Simulation summary

At the DFT (r2SCAN) level, B2 CuY shows a states at the Fermi level of 0.53 per eV per atom.
According to r²SCAN+U, rhombohedral Cu2IrK2O6 (R-3m) has a states at the Fermi level of 0.36 per eV per atom.
At the DFT (r2SCAN) level, tetragonal AlHfZr6 (P4/mmm) shows a states at the Fermi level of 1.18 per eV per atom.
At the r²SCAN+rVV10 level, NaEu2Se3 (Immm) shows a states at the Fermi level of 1.16 per eV per atom.
According to DFT (r2SCAN), GdPdZn (P-62m) has a states at the Fermi level of 0.64 per eV per atom.
According to DFT (r2SCAN), tetragonal MnSb2Sc (P4/nmm) has a states at the Fermi level of 0.24 per eV per atom.
According to DFT (r2SCAN), Zr4InAsN2 (P-6m2) has a states at the Fermi level of 0.37 per eV per atom.
According to r²SCAN+rVV10, orthorhombic BiCLa4Te (Cmcm) has a states at the Fermi level of 0.59 per eV per atom.
According to DFT (r2SCAN), tetragonal Ir5Nb4V (P4/mmm) has a states at the Fermi level of 0.72 per eV per atom.
According to DFT (r2SCAN), orthorhombic FeIrZn (Cmcm) has a states at the Fermi level of 0.46 per eV per atom.
At the DFT (r2SCAN) level, monoclinic Ce2GdRu2 (C2/c) shows a states at the Fermi level of 0.74 per eV per atom.
At the DFT (r2SCAN) level, tetragonal CoGa3Pt12 (P4/mmm) shows a states at the Fermi level of 0.70 per eV per atom.
At the DFT (r2SCAN) level, hexagonal CuSb3Ti5 (P63/mcm) shows a states at the Fermi level of 0.53 per eV per atom.
According to DFT (r2SCAN), TiNi9Sb2 (P4/mmm) has a states at the Fermi level of 0.70 per eV per atom.
According to DFT (r2SCAN), V14MoAl (P4/mmm) has a states at the Fermi level of 1.39 per eV per atom.
At the r²SCAN+rVV10 level, monoclinic AsBa2InSb (P21/m) shows a states at the Fermi level of 0.51 per eV per atom.